First-principles data

the reaction WCl5* → WCl4* + Cl* on Si-terminated tetragonal WSi2(112) precovered with 18.5 W per nm², 1.24 nm² cell
functional: harmonic transition-state theory on optB88-vdW//rev-vdW-DF2
remark: the same calculation in rev-vdW-DF2 missed its lab check on clean surfaces' barriers; the layer is metastable; the saddle is mainly another motion than the bond's breaking; may be too fast, as any rise to the separated fragments isn't counted; further bonds break past the saddle
log10 of the reactive sticking probability at 300 °C: 0.0

reaction Ir(cod)(Cp)* → Ir(cod)* + (Cp)* on Ir(111) precovered with 1.2 (Cp) per nm², 1.61 nm² cell, cod: 1,5-cyclooctadiene
functional: harmonic transition-state theory on optB88-vdW//rev-vdW-DF2
remark: the same calculation in rev-vdW-DF2 missed its lab check on clean surfaces' barriers; any barrier to entering the layer is left out; DFT didn't follow the whole path; may be too fast, as any rise to the separated fragments isn't counted
log10 of the reactive uptake coefficient at 300 °C, excluding site blocking by the layer: -4.0

adsorbed SiH2I2 → adsorbed SiH2I + adsorbed I on Ni/Si-terminated NiSi(111) bearing 1.9 acac ligands per nm², 1.54 nm² cell, acac: acetylacetonate
functional: harmonic transition-state theory on RPBE//rev-vdW-DF2
remark: any barrier to entering the layer is left out; no saddle was found on the path
log10 of the reactive uptake coefficient at 300 °C, excluding site blocking by the layer: -10.5

reaction Rh(cod)(Cp)* → Rh(Cp)* + cod* on Rh(211) precovered with 11.2 H per nm², 1.78 nm² cell, cod: 1,5-cyclooctadiene
functional: harmonic transition-state theory on RPBE//rev-vdW-DF2
remark: DFT didn't follow the whole path; may be too fast, as any rise to the separated fragments isn't counted
log10 of the reactive uptake coefficient at 300 °C, excluding site blocking by the layer: -27.8

reaction Ru(cod)(CO)3* → Ru(cyclo[CCH2CH2CHCHCH2CH2CH])(CO)3* + H* on Ru(0001) precovered with 7.5 NH per nm², 1.59 nm² cell, cod: 1,5-cyclooctadiene
functional: harmonic transition-state theory on rev-vdW-DF2
remark: this method missed its lab check on clean surfaces' barriers; the layer has a lower arrangement that the search missed; the barrier may be too high, as the path starts above the reactants' lowest state; the saddle has no imaginary mode on a rigid slab; may be too fast, as any rise to the separated fragments isn't counted
log10 of the reactive uptake coefficient at 300 °C, excluding site blocking by the layer: 0.0

SiH2I2(a) → SiH2I(a) + I(a) on Si-terminated Mo3Si(110) predosed to a coverage of 7.4 Br atoms/nm², simulation cell of 1.35 nm² in the surface plane
functional: harmonic transition-state theory on r2SCAN+rVV10//rev-vdW-DF2
remark: the same calculation in rev-vdW-DF2 missed its lab check on clean surfaces' barriers; the layer rearranges into a higher form than its reference, and a lower one may exist; any barrier to entering the layer is left out
log10 of the reactive uptake coefficient at 300 °C, excluding site blocking by the layer: -17.2

NH3(a) → NH2(a) + H(a) on Si-terminated TaSi2(10-12) predosed to a coverage of 7.9 N atoms/nm², simulation cell of 1.53 nm² in the surface plane
functional: harmonic transition-state theory on r2SCAN+rVV10//rev-vdW-DF2
remark: the same calculation in rev-vdW-DF2 missed its lab check on clean surfaces' barriers; the barrier may be too high, as the path starts above the reactants' lowest state; the surface itself rearranges; the layer rearranges into a higher form than its reference, and a lower one may exist; the search may have missed a lower arrangement of the layer; may include a further rebuilding of the surface; any barrier to entering the layer is left out
log10 of the reactive uptake coefficient at 300 °C, excluding site blocking by the layer: -0.3

SiCl4(a) → SiCl3(a) + Cl(a) on Si-terminated NbSi2(10-12) predosed to a coverage of 6.5 Br atoms/nm², simulation cell of 1.53 nm² in the surface plane
functional: harmonic transition-state theory on RPBE//rev-vdW-DF2
remark: the surface itself rearranges; the layer rearranges into a higher form than its reference, and a lower one may exist; DFT didn't follow the whole path; may be too fast, as any rise to the separated fragments isn't counted
log10 of the reactive uptake coefficient at 300 °C, excluding site blocking by the layer: -39.0

Al–N(CH3)2 bond scission in adsorbed Al(N(CH3)2)2(EtCp) giving Al(N(CH3)2)(EtCp)* + N(CH3)2* on RuAl(110) with mixed Al/Ru termination
functional: harmonic transition-state theory on optB88-vdW//rev-vdW-DF2
remark: the same calculation in rev-vdW-DF2 missed its lab check on barriers
log10 of the reactive sticking probability at 300 °C: 0.0

the reaction Mo((CH3)3CN)2(N(CH3)2)2* → Mo((CH3)3CN)(N(CH3)2)2* + (CH3)3CN* on Mo(110) precovered with 9.1 CO per nm², 1.75 nm² cell
functional: harmonic transition-state theory on RPBE//rev-vdW-DF2
remark: the barrier may be far too high, as the path may not begin at the reactant's lowest pose; the layer rearranges into a higher form than its reference, and a lower one may exist; only an estimate, as no saddle converged; may be too fast, as any rise to the separated fragments isn't counted
log10 of the reactive uptake coefficient at 300 °C, excluding site blocking by the layer: -85.6

Si2Cl6* → SiCl2SiCl3* + Cl* over Si-terminated CoSi2(111) in the presence of 5.4 CH2CHCH2 per nm², simulation cell of 1.12 nm² in the surface plane
functional: harmonic transition-state theory on RPBE//rev-vdW-DF2
remark: the barrier may be too high, as the path starts above the reactants' lowest state; the surface itself rearranges; the layer rearranges into a higher form than its reference, and a lower one may exist; the barrier may be too low, as DFT didn't follow the whole path; may be too fast, as any rise to the separated fragments isn't counted
log10 of the reactive uptake coefficient at 300 °C, excluding site blocking by the layer: -22.7

Al(CH3)2Cl* → Al(CH3)Cl* + CH3* over NiAl(110) terminated by Al and Ni, CO precoverage 8.5 nm⁻², simulation cell of 0.94 nm² in the surface plane
functional: harmonic transition-state theory on optB88-vdW//rev-vdW-DF2
remark: the same calculation in rev-vdW-DF2 missed its lab check on clean surfaces' barriers; the barrier may be too high, as the path starts above the reactants' lowest state; any barrier to entering the layer is left out; may be too fast, as any rise to the separated fragments isn't counted
log10 of the reactive uptake coefficient at 300 °C, excluding site blocking by the layer: -6.5

reaction AlH3(N(CH3)3)* → AlH2(N(CH3)3)* + H* on Al/Sc-terminated Al3Sc(111) precovered with 5.2 I per nm², simulation cell of 1.16 nm² in the surface plane
functional: harmonic transition-state theory on rev-vdW-DF2
remark: this method missed its lab check on clean surfaces' barriers; may be too fast, as any rise to the separated fragments isn't counted
log10 of the reactive uptake coefficient at 300 °C, excluding site blocking by the layer: 0.0